At the SevenNet-0 (machine-learned potential) level, Pd2CoSn [F-43m] shows a lowest ω_opt(Γ) (< 0 if imaginary) of 96.36 cm⁻¹.

At the rVV10 level, C5H8Cl8Ta2O5 [P21/c, #14] (remark: without LO-TO splitting) shows a maximum zone-center phonon frequency (no LO-TO splitting) of 3135 cm⁻¹.

At the GGA-PBEsol level, BaSrAu2S2F2 [P4mm, #99] shows a directionally averaged hole effective mass (harmonic mean) of 0.584 m₀.

At the GFN1-xTB (tight binding) level, WNb2S4Se2 [P3m1, #156] (+4.5% (0001) biaxial strain) (remark: doubtful: it relaxed to a cell whose proportions differ from the given one's by over 8%) shows a volume per atom of 18.7 Å^3/atom.

At the SevenNet-l3i5 (machine-learned potential) level, Sc2AlNbO7 [C2/m] (C2/m order with 100% unlike pairs) shows a S-wave velocity of the polycrystalline material of 3.437 km s⁻¹ and a Θ_D (elastic) of 482.3 K.

At the r²SCAN level, Sn2Mn3S3Se2 [R3m] (remark: doubtful: it includes the strain energy of another functional's geometry) shows a formation energy per atom of -0.61 eV atom⁻¹.

According to GGA-PBEsol, niobium indium aluminum carbide (Nb4InAlC2) [P-6m2, #187] (at the lattice parameters of V4InAlC2) has a calculated band-gap energy of 0.00 eV.

According to vdW-DF2, gallium tin telluride (Ga2SnTe) [I-42d, #122] (uniaxially strained by +3% along [100]) has a volume per atom of 35.3 Å^3/atom.

According to r²SCAN, iron nickel germanide (Fe2Ni3Ge) [P-3m1, #164] (at 1.5 gigapascals) has a calculated band-gap energy of 0.00 eV.

At the vdW-DF2 level, intermetallic Co2CuIn2 [I4/mmm, #139] (+2.4% axial strain along [100] at fixed cross-section) shows a total magnetic moment per atom of 0.56 μB per atom.

According to GGA-PBEsol, Pd5GaP [P4/mmm] has a C33 of 296.3 GPa, a C44 of 72.33 GPa, a Poisson's ratio (Hill) of 0.329, a longitudinal wave velocity of the polycrystalline aggregate of 5.314 km s⁻¹, a S-wave velocity of the polycrystalline material of 2.682 km s⁻¹ and a Θ_D (elastic) of 367.4 K.

In the lab, ZnGeAs2 (I-42d) shows a band gap of 1.15 eV. According to HSE, chalcopyrite ZnGeAs2 [I-42d] has a calculated band-gap energy of 1.05 eV.

At the GGA-PBEsol level, BaSiO3 [R-3m] shows a C33 of 408.3 GPa, a C44 of 73.01 GPa, a Poisson's ratio (Hill) of 0.239, a longitudinal wave velocity of the polycrystalline aggregate of 6.677 km s⁻¹, a S-wave velocity of the polycrystalline material of 3.912 km s⁻¹ and a Θ_D (elastic) of 569.3 K.

According to r2SCAN+D3(BJ), 3R-Lu2CCl2 (+2% axial strain along [1-100] at fixed cross-section) has a calculated band-gap energy of 1.21 eV.

According to HSE06+D3(BJ), C6H8Al2O4 [P-1, #2] (uniaxially strained by +1% along [001]) has an effective mass of electrons of 0.78 m₀.

According to GFN1-xTB (tight binding), GeSi8C [R3m] (-1.5% uniaxial strain along [11-20]) (remark: doubtful: this method may have relaxed the cell to another structure than the given one) has a mean density of states in a window of roughly ±0.2 eV centred on E_F of 0.057 states/eV per atom, an E_strain of -9.071 meV atom⁻¹ and an axial stress under uniaxial loading (tensile positive) of 1.238 GPa.

Experimentally, Fe3Si (Fm-3m) has a saturation moment per atom of 1.15 μB (D0_3, polycrystal, 300 K, MPMS magnetometry). At the HSEsol level, Fe3Si [Fm-3m] shows a total magnetic moment per atom of 2.00 μB per atom.

At the r²SCAN level, Al2SSe2 [I41md, #109] shows an effective mass of electrons of 0.41 m₀.

According to EAM (force field), intermetallic Ti5MoCo4 [P4/mmm, #123] (+1.5% (001) biaxial strain) has an E_strain of 1.895 meV atom⁻¹ and a mean biaxial stress (tension positive) of 1.447 GPa.

According to GGA-PBEsol, intermetallic Ta2RuCo [P4/mmm, #123] (at 8 gigapascals) has a volume per atom of 14.3 Å^3/atom.

According to rVV10, In4P2NSb [Pmm2, #25] has a calculated band-gap energy of 0.00 eV.

At the HSE level, Ga4NPAs2 [I-42m, #121] shows a calculated band-gap energy of 0.83 eV.

At the GGA-PBEsol level, beta-Ge3N4 shows a volume per atom of 12.4 Å^3/atom.

At the HSE level, yttrium tin nitride (Y5Sn3N8) [R-3m, #166] shows a mean density of states in a window of roughly ±0.4 eV centred on E_F of 0.403 states/eV per atom.

At the SOGGA level, Sn6GeSi5 [P3m1] shows a calculated band-gap energy of 0.00 eV.

At the SevenNet-l3i5 (machine-learned potential) level, Ti2NbWCo4Al4 [Cm, #8] shows a G_H of 41.60 GPa, an E_Hill of 115.4 GPa, a Poisson's ratio (Hill) of 0.387, a longitudinal wave velocity of the polycrystalline aggregate of 5.605 km s⁻¹, a S-wave velocity of the polycrystalline material of 2.404 km s⁻¹ and a Θ_D (elastic) of 337.4 K.

At the r²SCAN level, intermetallic Cu3Co4Ni5 [Pmm2, #25] (at 15 gigapascals) shows a volume per atom of 10.2 Å^3/atom.

At the HSE level, AgCuZnGeTe4 [I-4, #82] (-1% (001) biaxial strain) (remark: doubtful) shows a calculated minimum direct band gap of 0.374 eV.

At the GGA-PBEsol level, indium iron gallium fluoride (InFeGaF6) [C2, #5] (AFM ↑↓↑↓) shows a mean NN distance of 2.018 angstrom.

At the r2SCAN+SOC level, MAX-phase Nb2GaC (uniaxially strained by -1% along [0001]) shows a mean density of states in a window of roughly ±0.2 eV centred on E_F of 0.427 states/eV per atom, an E_strain of 0.914 meV atom⁻¹ and an axial stress under uniaxial loading (tensile positive) of -1.970 GPa.

According to HSE, hafnium silicide (Hf8Si) [I4/mmm, #139] has a formation energy per atom of -0.05 eV atom⁻¹.

In experiments on unstrained Y2O3 (cubic, Mn2O3 type, Ia-3), the density is 5.01 g/cm³ (X-ray cell dimensions). According to HSE, Gd2S3-type Y2O3 [Pnma, #62] (uniaxially strained by -2% along [010]) has a cell length a of 5.976 angstrom, a b lattice parameter of 3.238 angstrom, a c of 13.01 angstrom, a mass per unit volume of 5.957 g/cm3, a mean NN distance of 2.246 angstrom and a shortest O–neighbor distance in the first coordination shell of 2.197 angstrom.